As measured, YbBO3 (phase not stated) has a refractive index of 1.822 (at 589 nm, greatest principal value).
Task: estimate the HSE06+BSE result for YbBO3 [No. 167].
Answer: Eb (lowest direct exciton) 1.163 eV, energy of the lowest optically active exciton 6.721 eV, reflectivity R(λ = 589 nm) 9.168 % and n(589 nm) 1.869

Q: What does rigid-ion Morse (force field) give for ZnMgO2 [No. 156]?
A: The ΔE (vs. Cm phase) is 0.410 meV per atom.

Task: estimate the HSEsol result for Ga2Sc4N3P3 [P3m1].
Answer: calculated Eg 0.9 eV

Q: What does SOGGA give for PbBa2O2S2 [No. 11] (remark: doubtful: it includes the strain energy of another functional's geometry)?
A: The formation energy per atom is -1.6 eV atom⁻¹.

Task: estimate the GGA-PBEsol result for HfBi2PbO6 [No. 146] (using the CaBi2HfO6 cell parameters).
Answer: calculated Eg 2.0 eV

Task: estimate the HSEsol result for LaIr2Ga2 [P4/nmm].
Answer: calculated Eg 0.0 eV

Q: What does rev-vdW-DF2 give for BiSe2 [No. 12] (biaxial ε∥ = -0.75%, (001) plane)?
A: The calculated lowest direct bandgap is 0.666 eV.

Task: estimate the HSE12s result for Pb3Zn3S2Se4 [P-3m1] (remark: doubtful: so small a gap may close between the k-points).
Answer: calculated Eg 0.1 eV

Task: estimate the GGA-PBEsol result for Pt3ZrSr2Sb4 [No. 115] (+2.4% biaxial strain parallel to (001), zero out-of-plane strain).
Answer: N(E) within ~0.2 eV of EF 0.451 states/eV per atom and mean in-plane stress σ∥ (positive = tensile) 4.164 GPa

Task: estimate the HSE06 hybrid DFT result for MgBa2S2Br2 [No. 139] (biaxial ε∥ = +2.4%, (001) plane).
Answer: average volume per atom 30 Å^3/atom

Q: What does GGA-PBEsol give for SnTl2SeTe [No. 11]?
A: The reflectivity R(λ = 589 nm) is 55.03 %, the n(589 nm) is 4.567, the absorption index k at 589 nm is 3.103, the n(193 nm) is 0.927 and the absorption index k at 193 nm is 1.870.

Task: estimate the rev-vdW-DF2 result for InB2N2Sb [P3m1].
Answer: average volume per atom 14 Å^3/atom

Q: What does r2SCAN meta-GGA give for SnLi10P2S12 [No. 105]?
A: The effective mass of electrons is 0.46 m₀.

Task: estimate the mTASK result for n-butane (C4H10).
Answer: calculated Eg 12.2 eV

Task: estimate the MEAM (force field) result for Mn3Fe4Co [P2/m].
Answer: average volume per atom 12 Å^3/atom

Q: What does HSE06 hybrid DFT give for SrLaAgSe3 [C2/m] (-1.5% biaxial strain in the (010) plane)?
A: The lattice parameter along the a axis is 18.54 angstrom, the unit-cell edge length b is 4.292 angstrom, the unit-cell parameter c is 8.589 angstrom, the theoretical density is 5.726 g/cc, the avg. NN distance rNN is 2.877 angstrom and the minimum distance from Ag to its nearest neighbors is 2.673 angstrom.